DFT results

According to rev-vdW-DF2, an ordered monolayer of the alcohol C8H18O (R-OH → RO* + ½ H2, R = octyl) on clean Au(111) single-crystal surface (3.92 molecules per nm², 2 per cell) (remark: this kind of calculation missed its lab check; such changes were mostly too negative; without the herringbone reconstruction) has a coating-induced work function change of -0.77 eV.
According to BEEF-vdW on rev-vdW-DF2 geometries, an ordered monolayer of the carboxylic acid C7HF5O2 (R-COOH → RCOO* + H*, R = pentafluorophenyl, H* on a surface anion) on bare (101) surface of anatase TiO$_{2}$ (2.07 molecules per nm², 2 per cell) (remark: this kind of calculation missed its lab check; such changes were mostly too negative) has a work function shift ΔΦ on coating (vacuum-level step, excluding band bending) of -0.51 eV.
At the rev-vdW-DF2 level, an ordered monolayer of the phosphonic acid C6H6F9O3P (R-PO(OH)2 → RPO3H* + H*, R = 1H,1H,2H,2H-perfluorohexyl, H* on a surface anion) on bare rutile SnO2(110) (2.33 molecules per nm², 1 per cell) (remark: this kind of calculation missed its lab check; sensitive to the slab's thickness; such changes were mostly too negative; protons moved, so the layer isn't quite the equation's product) shows a work function shift ΔΦ on coating (vacuum-level step, excluding band bending) of -0.04 eV.
According to BEEF-vdW on rev-vdW-DF2 geometries, an ordered monolayer of the alcohol C10H5F17O (R-OH → RO* + ½ H2, R = 1H,1H,2H,2H-perfluorodecyl) on bare (110)-oriented RuAl surface (2.66 molecules per nm², 1 per cell) (remark: this kind of calculation missed its lab check; r2SCAN+rVV10's magnetism here may be an artefact; such changes were mostly too negative) has a coating-induced work function change of 0.34 eV.
At the BEEF-vdW on rev-vdW-DF2 geometries level, an ordered monolayer of the carboxylic acid C7H5F9O2 (R-COOH → RCOO* + H*, R = 1H,1H,2H,2H-perfluorohexyl, H* on a surface anion) on bare (10-10)-oriented AlN surface (2.16 molecules per nm², 1 per cell) (remark: this kind of calculation missed its lab check; such changes were mostly too negative) shows a work function shift ΔΦ on coating (vacuum-level step, excluding band bending) of -0.16 eV.
At the optB88-vdW on rev-vdW-DF2 geometries level, an ordered monolayer of the thiol C12H10S (R-SH → RS* + ½ H2, R = biphenyl-4-yl) on clean Al(111) single-crystal surface (3.63 molecules per nm², 1 per cell) (remark: this kind of calculation missed its lab check; such changes were mostly too negative; noisy by about 0.05 eV; a thicker slab binds a little more weakly) shows a coating-induced work function change of -0.53 eV.
At the optB88-vdW on rev-vdW-DF2 geometries level, an ordered monolayer of the thiol C12H23F3S (R-SH → RS* + ½ H2, R = 12,12,12-trifluorododecyl) on clean Ag(111) single-crystal surface (3.97 molecules per nm², 2 per cell) (remark: this kind of calculation missed its lab check; without the metal adatoms that real thiolates bind; such changes were mostly too negative; noisy by about 0.05 eV) shows a coating-induced work function change of 0.44 eV.
According to rev-vdW-DF2, an ordered monolayer of the sulfonic acid C12H26O3S (R-SO3H → RSO3* + H*, R = dodecyl, H* on a surface anion) on α-Al$_{2}$O$_{3}$ (surface orientation (1-102), no adsorbates) (4.11 molecules per nm², 1 per cell) (remark: this kind of calculation missed its lab check; such changes were mostly too negative) has a work function shift ΔΦ on coating (vacuum-level step, excluding band bending) of -1.21 eV.
At the optB88-vdW on rev-vdW-DF2 geometries level, an ordered monolayer of the amine C10H6F17N (R-NH2 → RNH2*, R = 1H,1H,2H,2H-perfluorodecyl) on bare m-ZrO$_{2}$(001) surface (3.73 molecules per nm², 1 per cell) (remark: this kind of calculation missed its lab check; such changes were mostly too negative; the surface may rebuild to a lower form) shows a work function shift ΔΦ on coating (vacuum-level step, excluding band bending) of -1.41 eV.
According to r2SCAN+rVV10 on rev-vdW-DF2 geometries, an ordered monolayer of the thiol C11H24OS (R-SH → RS* + ½ H2, R = 11-hydroxyundecyl) on bare Ta(110) (3.72 molecules per nm², 2 per cell) (remark: this kind of calculation missed its lab check; such changes were mostly too negative) has a coating-induced work function change of -2.20 eV.
According to optB88-vdW on rev-vdW-DF2 geometries, an ordered monolayer of the sulfonic acid C10H5F17O3S (R-SO3H → RSO3* + H*, R = 1H,1H,2H,2H-perfluorodecyl, H* on a surface anion) on bare hexagonal La2O3(0001) (2.99 molecules per nm², 2 per cell) (remark: this kind of calculation missed its lab check; such changes were mostly too negative; includes a rearrangement of the surface) has a work function shift ΔΦ on coating (vacuum-level step, excluding band bending) of -0.47 eV.